Simulation summary

crystal	symmetry	case	method	remark	result
Ir2TaZr	P4/mmm	-	HSE	-	density of states within about 0.2 eV of the Fermi level 0.573 states/eV per atom; mean Fermi velocity 4.646 10⁵ m/s
Sn2AgSb	R-3m	-	SCAN+rVV10	-	density of states within about 0.2 eV of the Fermi level 0.417 states/eV per atom; mean Fermi velocity 9.736 10⁵ m/s
Sn3AsTe2	-	(110) slab, thickness t ≈ 12 Å (ordered-cell indices)	r²SCAN	doubtful	density of states within about 0.2 eV of the Fermi level 0.407 states/eV per atom
Hf3S4Te2	C2/m	ultrathin sheet, number of layers: 2	r2SCAN+D3(BJ)	-	density of states within about 0.2 eV of the Fermi level 0.097 states/eV per atom